DFT results

## chalcopyrite ZnGeSb₂ in No. 122
G0W0 from r²SCAN, with spin-orbit coupling where it matters, averaged at 300 K, over all directions results
avg. m_h* at the G0W0 level: 0.29 m₀

## CsCuTeS₃ in No. 198
DD-r²SCANH with spin-orbit coupling results
theoretical energy gap: 3.18 eV
expt.: CsCuTeS3 (cubic): band gap = 2.15 eV

## magnesium cadmium zinc oxide Mg₁₄CdZnO₁₆ in No. 123
r²SCAN results
lattice thermal conductivity along the most conductive direction at room temperature (BTE, r2SCAN): 15.94 W/mK

## Li5CuO3 in Imm2
r²SCAN+U results
magnetic moment: 0.00 μB/atom